r2SCAN and HSE06 run on double perovskite IrLiNd₂O₆ finished: highest infrared-active longitudinal optical mode frequency = 703 1/cm
r²SCAN run on double perovskite Ba₂O₆SbSc finished: highest infrared-active longitudinal optical mode frequency = 704 1/cm
r²SCAN run on ZnSe2O5 (C2/c) finished: highest infrared-active longitudinal optical mode frequency = 910 1/cm
r²SCAN run on BaF₇Sb (P1̄) finished: highest infrared-active longitudinal optical mode frequency = 691 1/cm
r²SCAN run on T2-Al₂C₂Mg finished: highest infrared-active longitudinal optical mode frequency = 839 1/cm
r2SCAN and r2SCAN+rVV10 run on Sn2SeS (Pmn21) finished: highest infrared-active longitudinal optical mode frequency = 295 1/cm
r²SCAN run on As₄Ga₂MgSi (I4̄2m) finished: highest infrared-active longitudinal optical mode frequency = 397 1/cm
r²SCAN run on Ge₃S₄Sr (Pm) finished: highest infrared-active longitudinal optical mode frequency = 361 1/cm
r²SCAN run on alpha-cuprous aluminum tetrachloride finished: highest infrared-active longitudinal optical mode frequency = 511 1/cm
r2SCAN and r2SCAN+rVV10 run on (H₃O)Al(H₅O₂)F₅·2H₂O (Pc) finished: highest infrared-active longitudinal optical mode frequency = 3520 1/cm
r2SCAN and HSE06 run on Ag₅B₂F₁₂ (P1̄) finished: highest infrared-active longitudinal optical mode frequency = 1112 1/cm
r²SCAN run on Al3RhS6 (R-3) finished: highest infrared-active longitudinal optical mode frequency = 438 1/cm